Task: estimate the RPBE result for diffusion of Ni within the plane of the Σ3 (111)/[1-10] symmetric tilt GB of FCC Al (remark: the same calculation in r2SCAN missed its lab check).
Answer: solute segregation energy from the preferred site in bulk aluminum (negative for binding) 0.00 eV